{"compound": "tetragonal sodium zinc pyrophosphate (Na2ZnP2O7)", "space_group": "P42/mnm", "method": "r²SCAN", "theoretical density [g/cm3]": 3.11, "formation energy ΔEcp relative to the most competing phases [meV/atom]": 9, "cohesion energy [eV atom⁻¹]": 4.86}
{"compound": "Fe2CoRh", "space_group": "Fm-3m", "method": "r²SCAN", "theoretical density [g/cm3]": 9.06, "formation energy ΔEcp relative to the most competing phases [meV/atom]": 33, "cohesion energy [eV atom⁻¹]": 5.07, "electronic DOS g(EF) [per eV per atom]": 0.63}
{"compound": "hexagonal Ta3V2Si3", "space_group": "P63/mcm", "method": "GGA-PBE", "theoretical density [g/cm3]": 10.27, "formation energy ΔEcp relative to the most competing phases [meV/atom]": -10, "cohesion energy [eV atom⁻¹]": 6.72, "electronic DOS g(EF) [per eV per atom]": 0.80}
{"compound": "tetragonal LaIn7", "space_group": "P4/mmm", "method": "r²SCAN", "theoretical density [g/cm3]": 7.32, "cohesion energy [eV atom⁻¹]": 2.84, "electronic DOS g(EF) [per eV per atom]": 0.475}
{"compound": "RhIrO4", "space_group": "P2/c", "method": "r²SCAN", "theoretical density [g/cm3]": 9.57, "formation energy ΔEcp relative to the most competing phases [meV/atom]": 77, "cohesion energy [eV atom⁻¹]": 4.89, "electronic DOS g(EF) [per eV per atom]": 0.65}
{"compound": "orthorhombic Hf2NiPt", "space_group": "Pmma", "method": "r²SCAN", "theoretical density [g/cm3]": 14.57, "formation energy ΔEcp relative to the most competing phases [meV/atom]": 28, "cohesion energy [eV atom⁻¹]": 6.60, "electronic DOS g(EF) [per eV per atom]": 0.49}
{"compound": "KBaAs", "space_group": "P63/mmc", "method": "r²SCAN+rVV10", "theoretical density [g/cm3]": 4.25, "cohesion energy [eV atom⁻¹]": 3.09}
{"compound": "tetragonal LuScCo4Al2", "space_group": "P4/mmm", "method": "r²SCAN", "theoretical density [g/cm3]": 7.61, "formation energy ΔEcp relative to the most competing phases [meV/atom]": 51, "cohesion energy [eV atom⁻¹]": 4.65, "electronic DOS g(EF) [per eV per atom]": 0.39}
{"compound": "cubic KRuO3", "space_group": "Pn-3", "method": "r²SCAN", "theoretical density [g/cm3]": 4.44, "formation energy ΔEcp relative to the most competing phases [meV/atom]": 0, "cohesion energy [eV atom⁻¹]": 4.55}
{"compound": "Mg2GeO4", "space_group": "Fd-3m", "expt.": "density 4.389 g/cm³ (spinel, single crystal, 298 K)", "method": "GGA-PBE", "theoretical density [g/cm3]": 4.23, "cohesion energy [eV atom⁻¹]": 5.05}
{"compound": "LiMn3O4", "space_group": "P-4m2", "method": "r²SCAN", "theoretical density [g/cm3]": 5.04, "cohesion energy [eV atom⁻¹]": 4.84, "electronic DOS g(EF) [per eV per atom]": 0.19}
{"compound": "tetragonal Ti4FeGe3", "space_group": "I4/mcm", "method": "GGA-PBEsol", "theoretical density [g/cm3]": 6.61, "electronic DOS g(EF) [per eV per atom]": 0.80}
{"compound": "Chevrel phase LiMo6Se8", "method": "r²SCAN", "theoretical density [g/cm3]": 6.43, "formation energy ΔEcp relative to the most competing phases [meV/atom]": 19, "cohesion energy [eV atom⁻¹]": 4.40, "electronic DOS g(EF) [per eV per atom]": 0.59}
{"compound": "Rb2Mn2HCl5", "space_group": "P4/mmm", "method": "r²SCAN+U+rVV10", "theoretical density [g/cm3]": 3.30, "formation energy ΔEcp relative to the most competing phases [meV/atom]": 23}
{"compound": "Zr5SnBi2", "space_group": "C2/c", "method": "GGA-PBE", "theoretical density [g/cm3]": 8.74, "formation energy ΔEcp relative to the most competing phases [meV/atom]": 10, "cohesion energy [eV atom⁻¹]": 5.32, "electronic DOS g(EF) [per eV per atom]": 0.75}
{"compound": "trigonal Sr3LuTa7O22", "space_group": "P312", "method": "r²SCAN", "theoretical density [g/cm3]": 7.97, "formation energy ΔEcp relative to the most competing phases [meV/atom]": 53, "cohesion energy [eV atom⁻¹]": 7.16}
{"compound": "orthorhombic CrNb2O6", "space_group": "Cmc21", "method": "r²SCAN+U", "theoretical density [g/cm3]": 5.25, "formation energy ΔEcp relative to the most competing phases [meV/atom]": 50}
{"compound": "hexagonal Fr2TeAt6", "space_group": "P63mc", "method": "r²SCAN+rVV10", "theoretical density [g/cm3]": 7.04, "formation energy ΔEcp relative to the most competing phases [meV/atom]": 17}
{"compound": "rhombohedral Fe5TiS8", "space_group": "R-3m", "method": "r²SCAN", "theoretical density [g/cm3]": 3.93, "formation energy ΔEcp relative to the most competing phases [meV/atom]": 25, "cohesion energy [eV atom⁻¹]": 4.41, "electronic DOS g(EF) [per eV per atom]": 0.70}
{"compound": "LiAs5O12", "space_group": "P21/m", "method": "r²SCANh", "theoretical density [g/cm3]": 4.88, "formation energy ΔEcp relative to the most competing phases [meV/atom]": 36}
{"compound": "orthorhombic vanadium(III) oxyfluoride (VOF)", "space_group": "Pmn21", "expt.": "VOF (rutile, P42/mnm): density 4.41 g/cm³ (X-ray density, X-ray cell)", "method": "r²SCAN+U+rVV10", "theoretical density [g/cm3]": 4.37, "formation energy ΔEcp relative to the most competing phases [meV/atom]": -32}
{"compound": "hexagonal NaBeAs", "space_group": "P63/mmc", "expt.": "density 3.16 g/cm³ (Ni2In type, directly measured density)", "method": "r²SCAN", "theoretical density [g/cm3]": 3.17, "formation energy ΔEcp relative to the most competing phases [meV/atom]": -126, "cohesion energy [eV atom⁻¹]": 3.12}
{"compound": "tetragonal Rb3Zr2F11", "space_group": "I4/mmm", "method": "r²SCAN", "theoretical density [g/cm3]": 3.38, "formation energy ΔEcp relative to the most competing phases [meV/atom]": 56, "cohesion energy [eV atom⁻¹]": 5.15}
{"compound": "monoclinic LiMnOF2", "space_group": "Cc", "method": "r²SCAN", "theoretical density [g/cm3]": 3.81, "cohesion energy [eV atom⁻¹]": 4.53}